Computed values

At the a mean-field microkinetic model on optB88-vdW//rev-vdW-DF2 (worse than guessing on published processes) level, thermal ABC-type ALD of CoSi2 (A = CoCl2, B = SiH4, C = H2) on Si-terminated CoSi2(111) (doses: 10 Pa for 2 s then 100 Pa for 10 s then 100 Pa for 10 s, with 5 s purges) (remark: this model missed its lab check; growth from the precursor alone may be false; some by-products' volatility is assumed; saturation is unsure, as dense layers rebuild the surface; self-limited growth, off the film's composition) shows a net Co growth per cycle (100 °C) of 1.3 atoms/nm² and a net Si growth per cycle (100 °C) of 1.3 atoms/nm². According to a mean-field microkinetic model on r2SCAN+rVV10//rev-vdW-DF2 (worse than guessing on published processes), the CoSi film grown by thermal ALD from sequential Co2(CO)8 and SiH4 exposures, in that order, on Co/Si-terminated CoSi(100) (doses: 10 Pa for 2 s then 100 Pa for 10 s, with 5 s purges) (remark: this model missed its lab check; growth from the precursor alone may be false; the model has no sink for the precursor's carbon, so any that stays limits growth; the slab's lower magnetic state isn't used; unlimited, CVD-like growth from an endless supply of gas, off the film's composition, with solid C favoured) has a net Co growth per cycle (200 °C) of 5.1 atoms/nm², a net Si growth per cycle (200 °C) of 10 atoms/nm², a net Co growth per cycle (300 °C) of 2700 atoms/nm², a net Si growth per cycle (300 °C) of 5400 atoms/nm², a net Co growth per cycle (400 °C) of 160000 atoms/nm² and a net Si growth per cycle (400 °C) of 310000 atoms/nm².